Computed values

DFT-HSE06 gives B on C's site next to N on C's site in 3C-SiC (F-43m) (remark: shallow levels aren't counted) a most positive stable charge state of 1 e and a lowest stable charge state of 0 e. DFT-r2SCAN gives the (111) surface plane of cubic rubidium hexafluorosilicate (Rb₂SiF₆) (Fm-3m) (Rb-terminated, with 3 F beneath) a directionally averaged tensile surface stress of 0.3 N/m.